With r2SCAN meta-GGA, we obtain for hexagonal B$_{6}$WZr$_{2}$ [P6/mmm, no. 191] a net magnetization of 0.05 μB per atom.
Calculations on tetragonal F$_{8}$Li$_{2}$SrU [I-4, no. 82] with r2SCAN+U yield a net magnetization of 0.17 μB per atom.
With r2SCAN+U, we obtain for orthorhombic BaCu$_{2}$Ge$_{2}$O$_{7}$ [Pnma, no. 62] a net magnetization of 0.00 μB per atom.
Calculations on tetragonal BaK$_{2}$O$_{4}$Ru [I-4m2, no. 119] with r2SCAN meta-GGA yield a net magnetization of 0.25 μB per atom.
With r2SCAN meta-GGA, we obtain for orthorhombic Ge$_{2}$Ir$_{2}$Y$_{3}$ [Pbcm, no. 57] a net magnetization of 0.09 μB per atom.
With r2SCAN meta-GGA, we obtain for monoclinic Fe$_{3}$Ni$_{7}$Pd$_{2}$ [C2/m, no. 12] a net magnetization of 1.22 μB per atom.
Calculations on trigonal CoCu [P-3m1, no. 164] with r2SCAN meta-GGA yield a net magnetization of 0.00 μB per atom.
With r2SCAN meta-GGA, we obtain for Pu3HfO7 [Cmcm] a net magnetization of 1.27 μB per atom.